DFT results

## a-Ga-Zn-O (cation ratio Ga:Zn = 5:1), O atom (neighbours Ga at 1.91 Å (which has 5 O), Zn at 1.92 Å (5 O), Ga at 2.07 Å (5 O), Zn at 2.13 Å (5 O); 3.68 Å from the defect) at an O vacancy (charge 0; the missing O was bonded to 3 Ga; nearest metals Ga at 1.6 Å, Ga at 1.7 Å, Ga at 2.1 Å, Zn at 2.8 Å and Ga at 3.0 Å), convolved with a 1 eV broadening function, energies calibrated on the observed peak of ZnO
r²SCAN with a full core hole results
remark: not checked against measurements; a learned potential made the glass
X-ray absorption cross-section σ at O K-edge peak 1 of 2: 0.66 Mb
O K-edge absorption cross section at the 2nd of 2 peaks: 1.03 Mb

## bare 4H-SiC(11-20), etch step ClF3(g) → ClF (near the surface, with no covalent bond to it) + 2 F (each on 1 Si) (ClF3 breaking its Cl-F bond), 1.07 nm² cell
rev-vdW-DF2//r²SCAN+rVV10 results
remark: not checked against measurements; its electronic state is in doubt
reaction energy from the separated reactants to the product: -6.84 eV

## GaP, Zr_Ga, charge -1, spin 1, about Td symmetry, nucleus: P with 4 Ga at 2.35 to 2.37 Å, 4.53 Å from the atom with the most spin, mean of 12 alike
HSE06 results
local spin population from Voronoi analysis: 0.008 electrons
l = 1 component of the spin population in the atom's PAW sphere: 0.002 electrons

## zinc-blende GaAs in F-43m, As on Ga's site next to N on As's site, charge 0, C3v symmetry, atom: the defect's N, with 3 Ga as neighbours
r²SCAN results
on-site force constant along the stiffest axis (all other atoms fixed): 18.4 eV/Å²
on-site IFC (intermediate axis, other atoms fixed): 18.3 eV/Å²
minimum principal value of the onsite force-constant tensor Φ_ii (all other atoms clamped): 3.07 eV/Å²

## the reaction Sc(N(CH3)2)3* → Sc(CH3NCH2)(N(CH3)2)2* + H* on Al/Sc-terminated Al3Sc(111) precovered with 3.4 CH3CH(CH2)CH3 per nm², 2.03 nm² cell
rev-vdW-DF2 results
remark: this method missed its lab check on clean surfaces' barriers
activation energy from the adsorbed reactant: 1.51 eV
transition-state energy relative to the gas-phase reactant: 0.70 eV

## clean (100) surface of MgO, surface O atom (bonded to 4 Mg, and to N of the adsorbate; 0.6 Å above the adsorbate-free surface's top heavy atom) beside reacted NF3 (split into FN (on Mg and O) and 2 × F (on Mg)), 0.71 nm⁻² coverage
HSE06 ΔSCF on r²SCAN+rVV10 geometries results
remark: its lab check passed, but had no case like this; other products may be lower; less sure, as electrons probably drifted into a level that the hole pulls down
binding energy E_b of the oxygen 1s level with respect to the vacuum level of the surface without adsorbates (calibrated to one measured line): 539.18 eV
ΔE_B(O 1s) relative to the substrate line: 5.48 eV

## wurtzite GaN in P63mc, Be on Ga's site next to Fe on Ga's site, charge 0, spin 3, about C1 symmetry, nucleus: Ga with 4 N at 1.93 to 1.95 Å, 4.5 Å from the atom with the most spin
PBEsol on HSE06 geometries results
remark: a state with opposed spins is lower; not HSE06's ground state; not a gapped ground state in this method; the isotropic part lacks core polarization
isotropic hyperfine parameter a(⁶⁹Ga): -12.4 MHz
axial hyperfine coupling constant b of ⁶⁹Ga (with A∥ = a + 2b): 0.39 MHz

## orthorhombic (oIII, Pca2_1) ZrO2 with 3.12% of its oxygen sites left vacant without charge compensation, film normal (111), +2% biaxial strain, Zr32O62 supercell, collective polarization reversal through the tetragonal phase
HSE06 on r²SCAN+rVV10 geometries results
remark: not checked against measurements
polarization switching barrier: 29.6 meV per formula unit

## reaction Al(Me-amd)I2* → AlI2* + Me-amd* on Al-terminated NiAl(100), Me-amd: N,N'-dimethylacetamidinate
RPBE//rev-vdW-DF2 results
remark: this method puts whole depositions too far uphill; a bond is so stretched that an adsorbate may be little more than its pieces; an adsorbate has partly split
ΔE of reaction with adsorbates at infinite separation: -0.11 eV

## amorphous In-Ga-Zn-O (In:Ga:Zn = 2:1:1), O atom (bonded to 2 In and 2 Zn; 3.28 Å from the defect) at interstitial H (charge -1; as H on metal; nearest metals In at 1.8 Å, In at 2.7 Å, Zn at 2.8 Å, Zn at 2.9 Å and Zn at 3.5 Å)
HSE06 on r²SCAN geometries results
remark: such values missed their lab check; a learned potential made the glass; usually not the lowest form at this charge
¹⁷O C_Q: 4.49 MHz

## distorted cubic TaN(100) without adsorbates, Hf atom (bonded to 4 N, and to N of the surface) of intact adsorbed Hf(NMe2)4, 0.65 nm⁻² coverage
RPBE ΔSCF on r²SCAN+rVV10 geometries results
remark: its lab check passed, but had no case like this; the thin slab distorts; the surface is metastable, as it has a lower form; the slab is probably too thin, so it may be 0.4 eV off; its calibration, in a metal, may not carry over; less sure for a transition metal in a compound
binding energy of the Hf 4f7/2 photoemission line (zero at the Fermi level, calibrated using one measured line): 15.77 eV

## fully H-terminated diamond (111), i.e. one H atop each top-layer C, ordered monolayer of the alkene C8H8 (C-H* + R-CH=CH2 → C-CH2CH2R*, R = phenyl)
rev-vdW-DF2 results
remark: this kind of calculation missed its lab check
molecular areal density of lowest energy per molecule (candidates 3.65, 4.56 and 5.21): 4.56 molecules/nm²

## InGaZnO4 in P2/m, #10, N_O-V_Zn pair, cations ordered, O site, first shell of 2 Ga + 2 Zn with mean distance 1.99 Å, m_tot = 1 μB at q = +2 and 2 μB at q = +1, metastable (not lowest-energy) state at q = +2
HISS results
remark: the same atoms are lower as another defect; such barriers missed their lab check, and real ones can be far lower
Marcus activation energy for electron capture by the defect in charge state +2: 0.01 eV
classical activation energy for hole capture at charge +1, from the CC diagram: 0.00 eV
Marcus barrier for hole capture in charge state +1: 0.01 eV

## outward diffusion of F at the Sc-terminated ScSi(010) surface, axes c < a < b, 1.7 F atoms/nm², from its most stable site up to 2.15 Å deep to that on the surface
RPBE + harmonic transition-state theory on rescaled rev-vdW-DF2 geometries and vibrations results
remark: not checked against measurements; run without spin, though it may be magnetic; metastable, as a structure with a displaced host atom lies lower; a lower minimum on the inner side makes the barrier from there higher; the saddle leads to a state with a displaced host atom
log₁₀(k/s⁻¹) at 200 °C: 11.6
log₁₀(k/s⁻¹) at 300 °C: 11.9
log₁₀(k/s⁻¹) at 400 °C: 12.0

## CdTe, I_Te-V_Cd pair, charge -1, atom: Cd with 3 Te at 2.81 to 2.82 Å and 1 I at 2.98 Å, 3.0 Å from the defect
r²SCAN results
ground-state q_Bader(Cd): 0.63 e
change in Cd Bader charge relative to the perfect crystal: 0.03 e

## β-Ga2O3 (010) surface without adsorbates, C atom (in C6H16NSi; bonded to H, N and 2 C; C-N 1.51 Å, C-C 1.52 to 1.53 Å) of reacted SiH3(NiPr2) (split into C6H16NSi (on Ga and O) and H (on Ga)), 0.73 nm⁻² coverage
PBEsol ΔSCF on r²SCAN+rVV10 geometries results
remark: its lab check passed, but had no case like this; the surface is metastable, as it has a lower form; other products may be lower
binding energy E_b of the carbon 1s level with respect to the vacuum level of the surface without adsorbates (calibrated to one measured line): 291.37 eV

## NbAl3 in I4/mmm, #139, D022 structure, uniaxial tension along [100] at a constant hydrostatic pressure of 8 GPa, all other stress components relaxed, stress and strain measured from the hydrostatic state
r²SCAN results
min. phonon freq. (10% tensile strain, small-supercell q-points, excl. Γ acoustic modes, imaginary if < 0): 3.45 THz
min. phonon freq. (12.5% tensile strain, small-supercell q-points, excl. Γ acoustic modes, imaginary if < 0): 2.83 THz

## single-layer In2S3 with an α-In2Se3-type structure, at -2% biaxial strain, in a form with sixfold metals and the middle anion off-centre, on the polar form's lattice
LDA results
remark: not checked against measurements
energy measured from that of the polar configuration: -105.86 meV per 5-atom cell

## reconstructed clean β-Si3N4(0001), one impact of a neutral 50 eV Ar atom, incident at 75° from the normal, on a line that passes 0.98 Å from N at the top and 1.38 Å from Si 0.6 Å below the top, slab at 0 K, depths below the host's highest atom, negative above it
r²SCAN molecular dynamics results
remark: one trajectory, not a mean
rise in potential energy 0.8 fs into the simulation: 0.00 eV
rise in potential energy 5 fs into the simulation: 0.01 eV
rise in potential energy 9.2 fs into the simulation: 0.03 eV
rise in potential energy 13.4 fs into the simulation: 0.02 eV
rise in potential energy 17.6 fs into the simulation: 0.02 eV
rise in potential energy 21.8 fs into the simulation: 0.08 eV

## interstitial Nb in a-SiN:H with 20 at.% H, charge q = 0, average of all cells
r²SCAN results
remark: the glass is a bond-switching model
Nb Bader charge, initial configuration of migration: 1.84 e
net magnetic moment (spin) before the hop: 1 Bohr magnetons
nearest-neighbour distance of Nb in the initial state of migration: 1.83 Å
host strain energy at the start of the migration path: 8.54 eV

## otherwise clean InP(110), reaction CH3* → CH2* + H* (decomposition of an adsorbed fragment; the group's H moves to a surface P atom that is three or more bonds from its site, and its C atom bonds to a surface In atom that is two bonds from its site) at two bonded surface atoms (In-CH3 and P-H), 1.47 nm² cell
ωB97M-V//r²SCAN+rVV10 results
remark: not checked against measurements
energy of reaction: 2.12 eV
reaction energy for forming the product at the most favorable site found: 1.23 eV

## one Ir atom filling a monovacancy 2.3 Å beneath the Pd(111) surface
r²SCAN+rVV10 on rescaled rev-vdW-DF2 geometries results
remark: the same calculation in rev-vdW-DF2 missed its lab check on pure metals
E_f(Ir_Pd) with respect to solid Ir and Pd: 0.44 eV
segregation energy E_seg with respect to the same type of site at a depth of 4.5 Å (negative if this site is favoured): 0.03 eV

## MoC in P-6m2, interstitial Ge
r²SCAN results
remark: not checked against measurements; it pushes an atom of C off its site
solution energy of Ge relative to bulk Ge: 7.19 eV

## the reaction HCOOH* → HCOO* + H* on Ir(211) precovered with 1.6 (MeCp) per nm², 1.82 nm² cell
r²SCAN+rVV10//rev-vdW-DF2 results
remark: the same calculation in rev-vdW-DF2 missed its lab check on clean surfaces' barriers; any barrier to entering the layer is left out
transition-state energy relative to the gas-phase reactant: -1.13 eV